Calculated properties

formula, symmetry, case, method, remark, E_vac − E_VBM [eV]
FePtSi2, "P2_1, #4", "(001)-oriented surface, t_film = 4.7 Å", SCAN, doubtful, 5.18